1. clean InAs(110), Hf atom (in C6H18HfN3; bonded to 3 N, and to As of the surface) of the adsorbed product of the step Hf(NMe2)4 → Hf(NMe2)3* + NMe2*, at a coverage of 0.64/nm²: r2SCAN ΔSCF on r2SCAN+rVV10 geometries (remark: not checked against measurements; the product may have lower forms; less sure for a transition metal in a compound) Hf 4f7/2 chemical shift ΔE<sub>B</sub> relative to Hf with 4 N nearest neighbours in Hf(NMe2)4 vapour 0.00 eV, initial-state contribution to the Hf 4f7/2 core-level shift relative to Hf bonded to 4 N in gaseous Hf(NMe2)4 1.41 eV, screening contribution to the Hf 4f7/2 binding-energy shift relative to gas-phase tetrakis(dimethylamido)hafnium (Hf bonded to 4 N) -1.41 eV
2. monoclinic HfO<sub>2</sub>(001) film with TaN(001) top and bottom electrodes, Ta atom (bonded to 1 O at 2.02 Å and 5 N at 2.06 to 2.22 Å; bonded to the added O; 2.3 Å into the electrode from the electrode's outer plane) at interstitial O (3.4 Å into the electrode from the electrode's outer plane) in a stack: PBEsol ΔSCF on r2SCAN geometries (remark: atoms' shifts narrowly missed their lab check; one small model of the interface; the stack has a lower, rebuilt form; includes a wider rearrangement of the stack) XPS binding-energy shift of Ta 4f from the same atom's defect-free value 0.56 eV, initial-state part of the defect-induced Ta 4f BE shift (same atom, with vs. without the defect) 0.56 eV, final-state component of the Ta 4f CLS vs. the same atom in the defect-free cell 0.00 eV
3. osmium silicide (OsSi) (space group Pm-3m), freestanding 1.1 nm (111) film, thickness 13 atomic layers, two Si-terminated surfaces, T = 300 K, I ∥ [10-1]: RPBE on rescaled r2SCAN geometries (remark: not checked against measurements) ballistic conductance per unit width at E − E<sub>F</sub> = -0.2 eV 9.41 G₀/nm, ballistic conductance per unit width at E − E<sub>F</sub> = -0.1 eV 9.70 G₀/nm, ballistic conductance per unit width at E − E<sub>F</sub> = +0.1 eV 7.00 G₀/nm, ballistic conductance per unit width at E − E<sub>F</sub> = +0.2 eV 5.99 G₀/nm
4. gas-phase ligand exchange Ti(CH3)2Cp2 + AlH3 → TiH(CH3)2Cp + AlH2Cp: ωB97X-D3(BJ) length of the reacting Ti–C bond in the first reactant 2.36 angstrom, Mayer bond order (MBO) of the reactive Ti–C bond in the first reactant 1.91, first reactant's Hirshfeld charge on titanium 0.34 e, second reactant's reacting Al–H bond length 1.59 angstrom, Mayer bond order of the reacting Al-H bond in the second reactant 0.95, Hirshfeld (stockholder) charge of aluminum in the second reactant 0.49 e